First-principles data

RPBE ΔSCF on r²SCAN+rVV10 geometries gives a surface N atom (bonded to 5 Ti, and to Ta of the adsorbate; 0.1 Å above the adsorbate-free surface's top heavy atom) beside intact adsorbed TaF5 on bare, unpassivated (100) TiN (adsorbed at a surface density of 0.86 × 10¹⁴ per cm²) (remark: its lab check passed, but had no case like this) a N 1s core-level binding energy relative to E<sub>F</sub> (calibrated against one experimental peak) of 397.64 eV and a binding energy offset of the nitrogen 1s photoemission peak from the substrate's own peak of 0.42 eV. optB88-vdW//rev-vdW-DF2 gives BH<sub>3</sub>* → BH<sub>2</sub>* + H* on Rh(111) with 2.5 Me-amd per nm² (1.57 nm² cell, Me-amd: N,N'-dimethylacetamidinate) (remark: the same calculation in rev-vdW-DF2 missed its lab check on clean surfaces' barriers; any barrier to entering the layer is left out) an apparent activation barrier, referenced to the gas-phase reactant of -2.35 eV. DD-PBE0 on HSE06 geometries gives a substitutional Tc impurity at the Al site in alpha-Al<sub>2</sub>O<sub>3</sub> (charge -1, spin 1/2, about C3 symmetry, nucleus: Tc with 6 O at 2.07 to 2.10 Å, part of the defect and with the most spin) (remark: transition-metal guests' couplings missed their lab check; the orbital term is left out, and may be large) an isotropic hyperfine coupling constant a<sub>iso</sub> of ⁹⁹Tc of -375 MHz and a ⁹⁹Tc dipolar hyperfine constant b (A∥ = a + 2b) of 111 MHz. DFT-r2SCAN predicts that the Mn-C pair (Mn on Mo's site and interstitial C) in Mo [Im-3m] (108-site supercell, pair separation 1.85 Å, 4 common host neighbors, C coordinated by 5 Mo) has a relaxation volume change ΔV<sub>rel</sub> on pairing of -2.7 Å³, a maximum displacement d<sub>max</sub> of the host atoms of 0.32 Å, a QTAIM atomic charge q(Mn) of 0.29 e, a shortest manganese-molybdenum distance of 2.59 Å, a displacement of Mn from the ideal lattice site of 0.39 Å and a QTAIM atomic charge q(C) of -1.48 e. PBE0-D3(BJ)/SMD//B3LYP-D4 gives the aqueous cleavage of the Ge-Ge bond of Ge(GeH3)3-GeH3 (a cluster model of germanium) by water (helped by H3PO4) (3 further explicit waters, etchant at 1 mol/L, direct path with no adduct) (remark: this method missed its lab check; in ωB97M-V/SMD it lies below a neighboring minimum, so is no barrier from that side) a free energy of the hydrogen-transfer transition state TS2 with respect to the isolated reactants at 25 °C of 156.6 kJ mol⁻¹. ωB97M-V//r²SCAN+rVV10 predicts that the reaction O-Co(iPr-amd)* + H2O + H2O → O-Co(OH)* + HiPr-amd + H2O (co-reactant's ligand exchange; following O-H* + Co(iPr-amd)2 → O-Co(iPr-amd)* + HiPr-amd; the grafted Co is bonded to one O and one OH of the surface; iPr-amd = N,N'-diisopropylacetamidinato) on silanol-terminated SiO<sub>2</sub>(101) in the α-cristobalite structure, α<sub>OH</sub> = 4.9 OH/nm² (single silanols only) (1.63 nm² supercell) (remark: r2SCAN+rVV10 missed its lab check on barriers; the reference surface isn't in its lowest form; the reference surface relaxed to a lower form) has an energy barrier measured from the adsorbed state of 0.43 eV, an E<sub>TS</sub> relative to separated reactants of -0.89 eV, a barrier for the back reaction of the adsorbed products of 0.47 eV and an overall reaction barrier, maximum energy rise from any state to a subsequent state, including product desorption of 2.44 eV. r²SCAN ΔSCF on r²SCAN+rVV10 geometries gives a C atom (bonded to 3 H and Si; one of 6 alike) of intact adsorbed SiMe3(NHSiMe3) on clean h-La<sub>2</sub>O<sub>3</sub>(0001) surface (adsorbed at a surface density of 0.83 × 10¹⁴ per cm²) (remark: not checked against measurements; a little less sure, as it converged slowly) a core-level C 1s binding-energy shift (relative to C bonded to 3 H and Si in gaseous SiMe3(NHSiMe3)) of -0.43 eV and a final-state (screening) part of the C 1s shift (relative to C bonded to 3 H and Si in gaseous SiMe3(NHSiMe3)) of -0.81 eV. DFT-PBEsol predicts that a free-standing 1 nm diameter [100] nanowire of Co [Fm-3m] (26-atom repeat unit) (remark: a lower magnetic state may have been missed) has a Fermi-level DOS per atom of 1.13 states/(eV atom). r²SCAN on HSE06 geometries predicts that F on O's site next to N on O's site in HfO2 [Pca21] (charge +1, spin 1/2, on the O site with 3 Hf at a mean 2.10 Å and the O site with 3 Hf at a mean 2.10 Å, about C1 symmetry, nucleus: Hf with 1 N at 2.10 Å and 6 O at 2.13 to 2.22 Å, 2.1 Å from the atom with the most spin) (remark: the electron may be partly the host's own) has a local spin population from Voronoi analysis of -0.004 electrons. HSE06 on r²SCAN+rVV10 geometries predicts that α-PbO2-type TiO2 with 2 Al for Ti and 1 Mo for Ti in 8 formula units (lowest arrangement found, stress-free) (remark: the same calculation in r2SCAN+rVV10 missed its lab check; these methods wrongly put other TiO2 phases below rutile; the α-PbO2-type cell's phonons weren't tested) has a total energy referenced to the rutile polymorph of -38.5 meV per formula unit. r²SCAN + T-matrix and Boltzmann transport gives a substitutional Ta impurity at the Al site in AlSb (neutral defect with 2 unpaired electrons, concentration 1 × 10²⁰ cm⁻³) (remark: this method missed its lab check; leaves out scattering by the defect's spin or reorientation) a k<sub>L</sub> (T = 300 K, boundary scattering length 20 nm) of 4.56 W m-1 K-1, a k<sub>L</sub> (T = 300 K, boundary scattering length 100 nm) of 9.31 W m-1 K-1 and a k<sub>L</sub> (T = 300 K, boundary scattering length 1000 nm) of 15.9 W m-1 K-1. DFT-PBEsol predicts that polar orthorhombic Hf<sub>0.5</sub>Zr<sub>0.5</sub>O<sub>2</sub> (space group Pca2₁) ((101) layer under equibiaxial strain of 0%, one Hf<sub>16</sub>Zr<sub>16</sub>O<sub>64</sub> special quasi-random cell, domain-wall-free switching with interchange of spacer and polar sublayers) (remark: not checked against measurements; another path to the same state is lower) has a polarization reversal barrier of 71.7 meV per formula unit. r²SCAN+rVV10//rev-vdW-DF2 predicts that IrCl(CO)<sub>3</sub> adsorbed on the Ir(111) surface precovered with 5.8 × 10^14 NH/cm² (supercell area of 1.03 nm²) (remark: the same calculation in rev-vdW-DF2 missed its lab check on clean surfaces; a bond is so stretched that an adsorbate may be little more than its pieces; the layer rearranges into a higher form than its reference, and a lower one may exist; it may split as it lands) has a ΔΔE_ads vs. clean surface (positive = weaker binding) of 0.57 eV. r²SCAN on r²SCAN+rVV10 geometries gives a W atom (bonded to O and 4 Cl, and to Si and Co of the surface) of intact adsorbed WOCl4 on adsorbate-free CoSi<sub>2</sub>(111) cut to expose an intact Si-Co-Si sandwich layer (adsorbed at a surface density of 0.91 × 10¹⁴ per cm²) (remark: partly dissociated, with a bond stretched by over 18%; at best metastable, as a reacted form is lower) a ground-state Bader charge of W of 1.70 e, a net Bader charge of the core-ionized tungsten atom, core-hole charge included of 1.26 e and a Bader electrons gained by the adsorbate upon core-hole creation (overestimates the charge transfer) of 1.25. rev-vdW-DF2 gives the reaction Al(N(CH3)2)3* + Ni(tmeda)Cl2* → Al(N(CH3)2)3Cl* + Ni(tmeda)Cl* on Al-terminated NiAl(100) (tmeda: tetramethylethylenediamine) (remark: this method missed its lab check; a much lower path may exist) an activation barrier with respect to the separately adsorbed reactants of 2.23 eV. dielectric-dependent r²SCAN hybrid on r²SCAN geometries gives Al on In's site at the In core of the 30° Shockley partial in InP [F-43m] (Burgers vector 1/6⟨112⟩, line along ⟨110⟩, glide plane (111), core structure: glide set, with its core atoms paired along the line, one defect per 16.7 Å of line) (remark: the same calculation in r2SCAN missed its lab check in Si) a binding energy to the dislocation in charge state 0 (positive = attractive) of 0.14 eV.